DFT results

At the HSE06 with spin-orbit coupling where it matters, averaged at 300 K, over all directions level, Ge31Si in P3m1 (carriers: holes) shows a mean hole mass in HSE06 of 0.39 mₑ.
According to DFT-PBEsol, CoRu3B6 in P3m1 has a bulk modulus of 314 GPa.